r2SCAN run on Nb2Cu2B in P4/m finished: total magnetic moment per atom = 0.00 μB/atom
HSE06+D3 run on triclinic Hg1 I6 W1 in #2 finished: volume = 37.3 Å^3/atom